Calculated properties

1. α-cristobalite SiO2(101) with 4.9 single silanols per nm², band of the O-H stretch of weakly hydrogen-bonded OH bonded to Si (the higher in wavenumber of 2 such; one mode per cell) at the reacting site before the step O-HfI3* + H2O → O-HfI2(OH)* + HI (earlier: HfI4 binds at O-H and loses I as HI), 1.6 nm² cell: r2SCAN+rVV10 (remark: such values missed their lab check in r2SCAN+rVV10; rough for a hydrogen-bonded group) 0→1 transition wavenumber (Morse oscillator estimate) 3590 cm⁻¹